Q: What does r2SCAN+rVV10 give for SiH3(NMe2) adsorbed on bare Pt(111) (coverage 0.94 per nm², reacted: split into SiC2H6N (on Pt) and 3 × H (on Pt), 3 Si-H bonds opened)?
A: The nonlocal dispersion contribution to the adsorption energy is -0.47 eV.